{"compound": "NaCaMnTiSi2O8F", "space_group": "P21/c, No. 14", "method": "r2SCAN+U", "mass per unit volume [g cm⁻³]": 3.48, "E_hull (compound itself excluded from the hull) [meV atom⁻¹]": -4}
{"compound": "TmCuAl", "space_group": "P-62m, No. 189", "method": "r2SCAN", "mass per unit volume [g cm⁻³]": 7.90, "E_hull (compound itself excluded from the hull) [meV atom⁻¹]": -66, "DOS at the Fermi level [per eV per atom]": 0.56}
{"compound": "Ba8AgGa2", "space_group": "C2/m", "method": "r2SCAN+rVV10", "mass per unit volume [g cm⁻³]": 4.36, "E_hull (compound itself excluded from the hull) [meV atom⁻¹]": 79, "E_coh [eV/atom]": 2.61, "DOS at the Fermi level [per eV per atom]": 0.93}
{"compound": "Cu11Mn13O32", "space_group": "R3, No. 146", "method": "r2SCAN+U", "mass per unit volume [g cm⁻³]": 5.56, "E_hull (compound itself excluded from the hull) [meV atom⁻¹]": 14}